Simulation summary

1. FeMnCaAs2 (I-4m2): HSE theoretical energy band gap 0.33 eV
2. Rb2AgF3 (C2/c): HSE theoretical energy band gap 4.14 eV
3. AuYSrSe2S (Cmcm): HSE theoretical energy band gap 2.08 eV
4. MoZn3 (P63/mmc): r²SCAN theoretical energy band gap 0.00 eV
5. Sn3NaSbTe5 (R3m): HSE theoretical energy band gap 0.30 eV
6. Pd3MgY2Ge4 (P-4m2): r²SCAN theoretical energy band gap 0.00 eV
7. NbCoBaO5 (C2/c): r2SCAN+U theoretical energy band gap 1.39 eV
8. Sr3Ga10TiO20 (C2/m): HSE theoretical energy band gap 4.58 eV
9. Bi2LuO4I (P4/mmm): HSE theoretical energy band gap 2.22 eV
10. RhIr3Si2 (Pmc21): HSE theoretical energy band gap 0.00 eV
11. CsRe6S8Br3 (P21/c): r²SCAN theoretical energy band gap 1.83 eV
12. Pu2PaF12 (C2/m): r2SCAN+U theoretical energy band gap 0.00 eV
13. C10H10N2 (Fdd2): r2SCAN+rVV10 theoretical energy band gap 3.09 eV
14. Ti6Sr2O11N2 (Cm): HSE theoretical energy band gap 3.17 eV
15. C49H26 (P1): HSE theoretical energy band gap 2.04 eV
16. Hg2RbF8 (C2/m): r2SCAN+rVV10 theoretical energy band gap 0.00 eV
17. SnCrRbS4 (Pm): HSE theoretical energy band gap 2.03 eV
18. CaBiBF10 (P21/c): HSE theoretical energy band gap 5.11 eV
19. Ni2Rh3Pt4 (C2/m): r²SCAN theoretical energy band gap 0.00 eV
20. MnO2 (I4/m): r2SCAN+U theoretical energy band gap 1.87 eV [experiment: band gap = 1.3 eV (α)]
21. Mn2Se2S (R-3m): HSE theoretical energy band gap 0.00 eV
22. Na3PSe3S (R3c): HSE theoretical energy band gap 2.28 eV
23. PtRuScY (F-43m): r²SCAN theoretical energy band gap 0.00 eV
24. Rh2NiFe3 (Cmmm): HSE theoretical energy band gap 0.00 eV
25. CoMn4O8 (C2/m): r2SCAN+U theoretical energy band gap 0.00 eV
26. Y6Ge2AsTe3 (C2/m): r2SCAN+rVV10 theoretical energy band gap 0.00 eV
27. Mg4In2N (I41/amd): r²SCAN theoretical energy band gap 0.00 eV
28. Be4BaLi2O6 (P4/ncc): HSE theoretical energy band gap 6.90 eV [experiment: band gap = 3.8 eV (undoped)]
29. Sr3Au9In2 (Immm): r²SCAN theoretical energy band gap 0.00 eV
30. BiPtCe (F-43m): HSE theoretical energy band gap 0.05 eV
31. Al2Cs3P3 (P21/m): HSE theoretical energy band gap 1.94 eV
32. Ag6SeCl12 (R-3): HSE theoretical energy band gap 0.00 eV